Simulation summary

We ran LDA (VWN) on intermetallic Rh<sub>2</sub>Pt<sub>7</sub> in No. 162 and found that its computed bandgap is 0.00 eV.

We ran GAM on ordered Mg<sub>0.25</sub>Cd<sub>0.75</sub>Se<sub>0.25</sub>Te<sub>0.75</sub> in No. 38 and found that its computed bandgap is 0.82 eV.